DFT results

the second transition state in the aqueous cleavage of the In-N bond of InCl2(H2O)-NHIn(OH)2(H2O) (a cluster model of InN) by HF2⁻, 3 further explicit waters, etchant at 1 mol/L, a path on which the metal first binds the new group; at this point: In-N breaks and H transfer / B3LYP-D4/C-PCM / indium–nitrogen separation along the bond to the leaving group: 2.904 Å / imaginary-mode frequency νi (magnitude): 160 cm-1
In(CH3)(NH2)2 + NH3 → In(NH2)3 + CH4 (gas-phase protonolysis) / ωB97X-D3(BJ) / r(In–N) for the bond formed in the first product: 2.02 Å / Mayer bond index for the In-N bond formed in the first product: 1.04 / In Hirshfeld charge (first product): 0.70 e / new H–C bond length in the second product: 1.10 Å / second-product Mayer bond order for the newly created H–C bond: 1.00